{"formula": "OH-terminated α-cristobalite SiO2(101) bearing 4.9 single Si–OH groups per square nanometer", "case": "Hf atom (in C6H20HfLaN3O2; bonded to O and 3 N) of the adsorbed product of the step La-O-H* + Hf(NMe2)4 → La-O-Hf(NMe2)3* + HNMe2 (earlier: LaCp3 binds at O-H and loses Cp as CpH, then H2O replaces the grafted group's Cp with OH, releasing CpH (twice)), surface concentration Γ = 0.61 nm⁻²", "xc": "PBEsol ΔSCF on r2SCAN+rVV10 geometries", "remark": "not checked against measurements; the product may have lower forms; less sure, as electrons probably drifted into a level that the hole pulls down; less sure for a transition metal in a compound", "Hf 4f7/2 chemical shift ΔEB relative to Hf with 4 N nearest neighbours in Hf(NMe2)4 vapour [eV]": 0.39}
{"formula": "hydroxylated monoclinic HfO2(-111), with 2.3 terminal OH and 2.3 bridging OH per nm²", "case": "Hf atom (bonded to 4 Br, and to 2 O of the surface) of intact adsorbed HfBr4, coverage 0.76 per nm²", "xc": "HSE06 ΔSCF on r2SCAN+rVV10 geometries", "remark": "its lab check passed, but had no case like this; at best metastable, as a reacted form is lower; a bond of the surface opens; less sure for a transition metal in a compound", "Hf 4f7/2 relative binding energy (substrate line set to zero) [eV]": 0.82}
{"formula": "hydroxylated α-Al2O3(0001), with 15.3 bridging OH per nm²", "case": "Hf atom (bonded to 4 Cl, and to 3 O of the surface) of intact adsorbed HfCl4, coverage 0.73 per nm²", "xc": "HSE06 ΔSCF on r2SCAN+rVV10 geometries", "remark": "not checked against measurements; less sure for a transition metal in a compound", "hafnium 4f7/2 core-electron binding energy shift (ΔCEBE) from Hf bonded to 4 Cl in gaseous HfCl4 [eV]": -2.94}
{"formula": "TiN(111) with a complete O monolayer at the would-be N positions and 1/3 ML of H bound to O", "case": "Hf atom (bonded to 4 Br, and to O of the surface) of intact adsorbed HfBr4, surface concentration Γ = 1.08 nm⁻²", "xc": "RPBE ΔSCF on r2SCAN+rVV10 geometries", "remark": "not checked against measurements; an idealized termination; less sure for a transition metal in a compound", "Hf 4f7/2 binding energy shift relative to Hf bonded to 4 Br in gas-phase HfBr4, with the work function of the adsorbate-free surface added [eV]": -3.55}